{"compound": "clean Rh(111) surface", "system": "band of the symmetric Rh-N stretch of NH2 bonded to two Rh (2 modes per cell) at the reacting site after the step N2H4 → NH2* + NH2* (N2H4 dissociates at its N-N bond), 1.0 nm² cell", "method": "rev-vdW-DF2", "remark": "the product may have lower forms", "d_avg of the bonds involved in the stretching mode [Å]": 2.067}
{"compound": "bare Co(0001)", "system": "reaction OMe* → H2C=O* + H* (ligand's decomposition on a metal; following MeOH → OMe* + H), 0.84 nm² cell", "method": "rev-vdW-DF2//r²SCAN+rVV10", "remark": "not checked against measurements", "reaction energy (ΔE_rxn) [eV]": 0.54, "reaction energy into the product at the optimal site identified [eV]": 0.47}